Within GGA-PBE, a N_O center in Föppl-structure lithium peroxide (1 in 16) is found to have a substitution energy E_sub of 3.37 eV.